Calculated properties

With PBEsol, we obtain for grain-boundary Nb in bcc Mo, S3 (112)[1-10] symmetric tilt boundary (one segregated atom for every 0.73 nm² of boundary) (remark: the same calculation in r2SCAN missed its lab check) a minimum segregation energy over all sites, relative to a substitutional site in bulk Mo (negative if bound) of 0.05 eV.